Simulation summary

## monoclinic RbKSb₂F₈ (C2, no. 5)
r²SCAN+D3(BJ) results
remark: doubtful
orientationally averaged effective hole mass (harmonic average): 4.756 m_0

## cubic ScPtPdIn (F-43m, no. 216)
DFT-LDA results
mean atomic volume: 16.7 Å³ per atom

## rhombohedral MgHfO₃ (R32, no. 155)
mBJ results
effective mass of electrons: 1.50 m_0

## SrCaZnTeO6 (Cm)
DFT (PBEsol) results
formation enthalpy: -2.07 eV per atom

## cubic MgAgIn (F-43m, no. 216)
PET-OMAD-S (machine-learned potential) results
remark: without LO-TO splitting
maximum zone-center phonon frequency (no LO-TO splitting): 196 cm^-1

## hexagonal NaCuS (P-6m2, no. 187)
DFT-LDA results
formation enthalpy: -0.74 eV per atom

## trigonal SrMgAu₂Ga₂ (P-3m1, no. 164)
DFT (r2SCAN) results
formation enthalpy: -0.65 eV per atom

## tetragonal PdAu₃ (I4/mmm, no. 139)
r²SCAN+SOC results
DOS near EF (about ±0.2 eV): 0.315 states/eV per atom
avg. Fermi velocity vF: 9.344 10⁵ m/s

## NbVB2 (Amm2)
hybrid DFT (HSE06) results
theoretical VBM–CBM gap: 0.00 eV

## tetragonal CaZrIr₂ (P4/mmm, no. 123), biaxially strained by -4.5% in the (001) plane
DFT (PBEsol) results
mean atomic volume: 17.5 Å³ per atom

## Hg4ZnS5 (I-4m2), -0.5% uniaxial strain along [100]
Stillinger-Weber (force field) results
remark: without LO-TO splitting
maximum zone-center phonon frequency (no LO-TO splitting): 431 cm^-1

## ZrNbCB (P4/mmm)
DFT (r2SCAN) results
(ρλ)_ab: 25.78 10⁻¹⁶ Ω m²
c-axis resistivity–mean free path product: 22.90 10⁻¹⁶ Ω m²

## weberite-type La3TaO7 (Cmcm), -1% uniaxial strain along [100]
DFT (r2SCAN) results
maximum first-shell bond length around tantalum: 2.006 Å
mean transverse strain ε_trans: 0.398 %

## hexagonal YRh (P6₃/mmc, no. 194)
optB88-vdW results
DOS near EF (about ±0.2 eV): 0.438 states/eV per atom
avg. Fermi velocity vF: 4.523 10⁵ m/s

## trigonal Ti₃VC₂Si₂ (P3m1, no. 156)
DFT (PBEsol) results
C33: 344.1 GPa
C44: 166.2 GPa
isotropic Poisson ratio (VRH): 0.237
longitudinal sound velocity vl (polycrystalline): 8.590 km s⁻¹
polycrystalline shear wave velocity: 5.041 km s⁻¹
Debye temperature from elastic constants: 723.6 K

## Hf3ZnN (Pm-3m)
DFT (r2SCAN) results
mean atomic volume: 16.7 Å³ per atom